Calculations on monoclinic KLa2NbO6 in C2/m (under biaxial strain of +2% in the (001) plane) with HSEsol yield a calculated direct band gap of 5.264 eV, a strain-induced change in total energy of 7.779 meV/atom and a half-trace of the in-plane stress tensor (compression negative) of 3.924 GPa.
Calculations on ScLu2AlO6 in C2/m (on the lattice of ScIn2AlO6) with hybrid DFT (HSE06) yield a calculated direct band gap of 5.672 eV.
Calculations on tetragonal Rb5AuI4 in I4/mmm (under biaxial strain of +1.5% in the (001) plane) with HISS yield a calculated direct band gap of 3.559 eV.
Calculations on orthorhombic Bi2GeO5 in Cmc2_1 (under biaxial strain of -0.75% in the (100) plane) with hybrid DFT (HSE06) yield a calculated direct band gap of 3.932 eV. In the lab, Bi2GeO5 (orthorhombic, Cmc21) shows an optical gap of 3.35 eV (powder, nanostructure, from absorption edge near 370 nm, nanosheet microflowers, UV-vis diffuse reflectance).
With hybrid DFT (HSE06), we obtain for Sr2Ca2SbBiO in I4mm (+2% uniaxial strain along [001], other dimensions held) a calculated direct band gap of 1.555 eV.
With HSE12, we obtain for NaIF2 in P63/mmc a calculated direct band gap of 2.244 eV.
With hybrid DFT (HSE06), we obtain for Ra2ZnSeO6 in Fm-3m a calculated direct band gap of 1.086 eV.
Calculations on hexagonal MgCdSSe in P6_3mc with AM05 yield a calculated direct band gap of 1.403 eV.